DFT results

| crystal | symmetry | functional | κ$_{lat}$ at 300 K from Slack's equation [W m-1 K-1] |
|---|---|---|---|
| stannite-type Cu$_2$HgSiTe$_4$ | - | Slack's formula on r²SCAN+rVV10's elastic constants | 2.1 |
| ordered Ba$_{0.125}$Ca$_{0.875}$F$_2$ | #225 | Slack's formula on r²SCAN's elastic constants | 2.6 |
| Ca16N8BrF7 | P-1 | Slack's formula on r²SCAN's elastic constants | 4.0 |
| Sr7MgRu8F48 | P1 | Slack's formula on r²SCAN's elastic constants | 0.5 |
| Al$_{15}$As$_4$CrSb$_{12}$ | #160 | Slack's formula on r²SCAN+rVV10's elastic constants | 1.4 |
| AlGeO$_3$ | #162 | Slack's formula on r²SCAN's elastic constants | 12.8 |
| S$_{16}$Te$_7$Ti | #166 | Slack's formula on r²SCAN+D3's elastic constants | 0.9 |